DFT results

With HSE06, we obtain for CoPd2GeSb7 in P1 (remark: doubtful: it includes the strain energy of another functional's geometry) an alloy formation enthalpy from the P-1 parent compounds CoPd<sub>2</sub>Sb<sub>8</sub> and CoPd<sub>2</sub>Ge<sub>8</sub> of 0.837 meV atom⁻¹.